Simulation summary

1. LiAg5F6 in C2/m: r2SCAN electron density-of-states effective mass 0.47 mₑ, effective DOS Nc (T = 300 K) 8.2e+18 per cm³, E_CB2 − E_CB1 4.69 eV, mh 2.4 mₑ, m*_DOS,h 5.8 mₑ, hole effective density of states (Nv) at 300 K 3.5e+20 per cm³
2. triclinic C18H20N8NiO2 in #2: r²SCAN+rVV10 electron density-of-states effective mass 4.8 mₑ, effective DOS Nc (T = 300 K) 2.6e+20 per cm³, E_CB2 − E_CB1 1.08 eV, mh 12 mₑ, m*_DOS,h 11 mₑ, hole effective density of states (Nv) at 300 K 8.6e+20 per cm³
3. monoclinic Cs2Se5 in #12: r²SCAN+rVV10 electron density-of-states effective mass 0.59 mₑ, effective DOS Nc (T = 300 K) 1.1e+19 per cm³, E_CB2 − E_CB1 0.70 eV, mh 0.69 mₑ, m*_DOS,h 1.3 mₑ, hole effective density of states (Nv) at 300 K 3.7e+19 per cm³
4. tetragonal PuLi3O4 in #139: r2SCAN electron density-of-states effective mass 13 mₑ, effective DOS Nc (T = 300 K) 1.2e+21 per cm³, splitting between the lowest CB and the next like-spin CB 0.14 eV, mh 3.5 mₑ, m*_DOS,h 6.1 mₑ, hole effective density of states (Nv) at 300 K 3.8e+20 per cm³
5. Li2MnUCl8 in P2/m: r²SCAN+U+rVV10 electron density-of-states effective mass 11 mₑ, effective DOS Nc (T = 300 K) 8.6e+20 per cm³, splitting between the lowest CB and the next like-spin CB 0.04 eV, mh 31 mₑ, m*_DOS,h 11 mₑ, hole effective density of states (Nv) at 300 K 8.5e+20 per cm³
6. rhombohedral Nb3SiP6O24 in #146: r2SCAN electron density-of-states effective mass 5.7 mₑ, effective DOS Nc (T = 300 K) 3.4e+20 per cm³, splitting between the lowest CB and the next like-spin CB 0.00 eV, energy distance to the bottom of the conduction band of opposite spin 0.11 eV, mh 13 mₑ, m*_DOS,h 4.2 mₑ
7. monoclinic HoSm2Tl3Te6 in #12: r²SCAN+rVV10 electron density-of-states effective mass 2.6 mₑ, effective DOS Nc (T = 300 K) 1e+20 per cm³, E_CB2 − E_CB1 0.12 eV, mh 0.22 mₑ, m*_DOS,h 0.21 mₑ, hole effective density of states (Nv) at 300 K 2.5e+18 per cm³
8. ThAs8O18 in C2/c: r2SCAN electron density-of-states effective mass 6.3 mₑ, effective DOS Nc (T = 300 K) 4e+20 per cm³, E_CB2 − E_CB1 0.00 eV, mh 3.1 mₑ, m*_DOS,h 2.7 mₑ, hole effective density of states (Nv) at 300 K 1.1e+20 per cm³
9. triclinic C12H15F3N4O2Sn in #2: r²SCAN+rVV10 electron density-of-states effective mass 7.9 mₑ, effective DOS Nc (T = 300 K) 5.6e+20 per cm³, E_CB2 − E_CB1 0.08 eV, mh 10 mₑ, m*_DOS,h 6.9 mₑ, hole effective density of states (Nv) at 300 K 4.6e+20 per cm³
10. monoclinic BiY2Tl3S6 in #12: r²SCAN+rVV10 electron density-of-states effective mass 0.47 mₑ, effective DOS Nc (T = 300 K) 8e+18 per cm³, E_CB2 − E_CB1 0.94 eV, mh 0.45 mₑ, m*_DOS,h 0.47 mₑ, hole effective density of states (Nv) at 300 K 8.2e+18 per cm³
11. orthorhombic Cu2TlO2 in #74: r2SCAN electron density-of-states effective mass 2.8 mₑ, effective DOS Nc (T = 300 K) 1.2e+20 per cm³, splitting between the lowest CB and the next like-spin CB 0.13 eV, mh 2.9 mₑ, m*_DOS,h 4.3 mₑ, hole effective density of states (Nv) at 300 K 2.2e+20 per cm³
12. Cs2Li2TiO4 in P-1: r2SCAN electron density-of-states effective mass 0.70 mₑ, effective DOS Nc (T = 300 K) 1.5e+19 per cm³, E_CB2 − E_CB1 0.46 eV, mh 6.5 mₑ, m*_DOS,h 9.2 mₑ, hole effective density of states (Nv) at 300 K 7e+20 per cm³